Calculated properties

At the HSE03 level, the (001) surface of TiMoSi4 in C2/m (14.1 Å film) (remark: doubtful: it includes the strain energy of another functional's geometry) shows a surface formation energy of 1.37 J/m^2.

At the hybrid DFT (HSE06) level, the (100) surface of CsSrCl3 in P4/mbm (7.8 Å film) shows a surface formation energy of 0.21 J/m^2.

According to hybrid DFT (HSE06), a (110) slab of tetragonal MgLa2Y in P4mm (10.4 Å thin film) (remark: doubtful: it includes the strain energy of another functional's geometry) has a surface formation energy of 0.79 J/m^2.

According to HISS, a (10-10) slab of hexagonal PtAu in P63/mmc (9.7 Å thin film) (remark: doubtful: it includes the strain energy of another functional's geometry) has a surface formation energy of 1.19 J/m^2.

According to r²SCAN+D3(BJ), a (001) slab of monoclinic V5Se2S2 in C2/m (12.9 Å thin film) (remark: doubtful: it includes the strain energy of another functional's geometry) has a surface formation energy of 1.06 J/m^2.

At the HISS level, a (100) slab of monoclinic K2HOCl in P21/m (12.1 Å thin film) (remark: doubtful: it includes the strain energy of another functional's geometry) shows a surface formation energy of 0.21 J/m^2.

According to PET-MAD-S 1.6 (machine-learned potential), the (111) surface of AuGa2 in Fm-3m (10.5 Å film) has a surface formation energy of 0.75 J/m^2.

According to DFT (PBEsol), a (010) slab of orthorhombic TiMo11 in Cmmm (6.6 Å thin film) has a surface formation energy of 3.22 J/m^2.

At the r²SCAN+SOC level, a (100) slab of tetragonal Ir3CuZn4 in I4/mmm (10.5 Å thin film) (remark: doubtful: it includes the strain energy of another functional's geometry) shows a surface formation energy of 1.80 J/m^2.

At the PET-OMAD-S (machine-learned potential) level, a (10-10) slab of trigonal Pt3GeBi5 in P31m (22.7 Å thin film) shows a surface formation energy of 0.69 J/m^2.

At the hybrid DFT (HSE06) level, a (11-20) slab of trigonal YGa3Al2 in P-3m1 (11.3 Å thin film) (remark: doubtful: it includes the strain energy of another functional's geometry) shows a surface formation energy of 1.04 J/m^2.

According to SG4, a (100) slab of orthorhombic ordered In0.5Al0.5As0.5Sb0.5 in Pmn21 (6.5 Å thin film) (remark: doubtful: it includes the strain energy of another functional's geometry) has a surface formation energy of 0.53 J/m^2.

According to HSEsol, the (110) surface of Y4RhNi in C2/c (12.4 Å film) (remark: doubtful: it includes the strain energy of another functional's geometry) has a surface formation energy of 1.06 J/m^2.

According to HISS+SOC, a (110) slab of tetragonal CaYPt2 in P4/mmm (7.3 Å thin film) (remark: doubtful: it includes the strain energy of another functional's geometry) has a surface formation energy of 1.01 J/m^2.

According to DFT (PBEsol), a (11-20) slab of rhombohedral ordered Hg0.75Zn0.25Te in R3m (6.8 Å thin film) has a surface formation energy of 0.21 J/m^2.

According to DFT (r2SCAN), a (110) slab of tetragonal CuAsO4 in I41md (9.0 Å thin film) has a surface formation energy of 0.49 J/m^2.

According to PET-OMAD-S (machine-learned potential), a (100) slab of orthorhombic Y4ZnGa3 in Imm2 (9.9 Å thin film) has a surface formation energy of 1.13 J/m^2.

At the hybrid DFT (HSE06) level, a (110) slab of tetragonal Mg5PdCu4 in P4/mmm (6.6 Å thin film) (remark: doubtful: it includes the strain energy of another functional's geometry) shows a surface formation energy of 1.04 J/m^2.

According to DFT-LDA, the (11-20) surface of InSn in P-6m2 (4.9 Å film) (remark: doubtful: it includes the strain energy of another functional's geometry) has a surface formation energy of 0.56 J/m^2.

According to PBEsol+D3(BJ), a (100) slab of tetragonal Cs2SbOF5 in I4mm (6.3 Å thin film) (remark: doubtful: it includes the strain energy of another functional's geometry) has a surface formation energy of 0.24 J/m^2.

According to MACE-MPA-0 (machine-learned potential), a (001) slab of orthorhombic V2Ni3 in Cmcm (8.2 Å thin film) has a surface formation energy of 2.14 J/m^2.

At the DFT (PBEsol) level, a (110) slab of cubic beryllium oxide (BeO) in F-43m (10.8 Å thin film) shows a surface formation energy of 1.63 J/m^2.

At the DFT (r2SCAN) level, the (001) surface of TaPt in Cmcm (13.4 Å film) shows a surface formation energy of 2.54 J/m^2.

At the DFT (PBEsol) level, the (100) surface of BaMgAg2In in I-4m2 (6.8 Å film) shows a surface formation energy of 0.72 J/m^2.